Within r2SCAN+rVV10, KBa<sub>2</sub>PaS<sub>5</sub> (Immm) is found to have a conduction-band effective mass of 4.20 m0.